We ran vdW-DF3-opt1 on Ba2SrPbSe4 (space group P2/m) and found that its calculated direct gap E_g,dir is 2.231 eV.
When K2Mg2AsP (space group P4mm, tetragonal) (superlattice, 1/1 stacking) is calculated with DFT-HSE06, the calculated band gap is 2.22 eV.
When Cu2Si (space group P-62m, hexagonal) is calculated with MACE-MPA-0 (machine-learned potential) (remark: without LO-TO splitting), the highest optical phonon frequency at Γ is 322 cm-1.
When MgCdSTe (space group R3m) (+1% biaxial strain in the (0001) plane) is calculated with DFT-r2SCAN, the a-axis length is 4.358 angstrom, the c is 21.26 angstrom, the mass per unit volume is 4.222 g/cm^3, the average nearest-neighbour interatomic distance is 2.616 angstrom, the shortest bond length from S to its first coordination sphere is 2.556 angstrom and the longest S bond length in the first coordination shell is 2.578 angstrom.
We ran PET-OMAD-S (machine-learned potential) on In4NP2As (space group Amm2, orthorhombic) and found that its compression modulus is 69 GPa.
When SnZr3 (space group I4/mmm, tetragonal) is calculated with DFT-PBEsol, the ρ_0λ within the basal plane is 11.33 10⁻¹⁶ Ω m² and the ρλ along the c-axis is 14.88 10⁻¹⁶ Ω m².
When CsKBrI (space group R3m, rhombohedral) (+1% axial strain in the [0001] direction) is calculated with DFT-PBEsol, the lowest Γ-point phonon frequency excluding acoustic modes (imaginary reported as negative) is 52.59 cm-1, the orientationally averaged electronic relative permittivity ε_r,∞ is 2.812, the directionally averaged long-wavelength refractive index is 1.677 and the extraordinary minus ordinary refractive index is 0.008.
We ran DFT-r2SCAN on VSe2 (space group Pbca, orthorhombic) and found that its volume per atom is 19.4 Å³/atom.